First-principles data

According to HISS, a vacancy–Sn defect pair (V_O–Sn_Si) in α-quartz silicon(IV) oxide (spin magnetic moments of 1 and 0 μB in charge states -1 and -2, respectively) (remark: the same atoms are lower as another defect; such values missed their lab check) has a vertical optical transition energy for electron ionization at q = -2 of 2.36 eV and an Eem^vert (h⁺ capture, initial q = -2) of 6.61 eV. According to scalar-relativistic r2SCAN, an isolated pair of neutral Si and Cl atoms (lowest electronic state found, spin-unrestricted) has a number of spin-up minus spin-down electrons with the atoms 0.9 Å apart of 1, a number of spin-up minus spin-down electrons with the atoms 1 Å apart of 1, a number of spin-up minus spin-down electrons with the atoms 1.1 Å apart of 1, a number of spin-up minus spin-down electrons with the atoms 1.2 Å apart of 1, a number of spin-up minus spin-down electrons with the atoms 1.3 Å apart of 1 and a number of spin-up minus spin-down electrons with the atoms 1.4 Å apart of 1.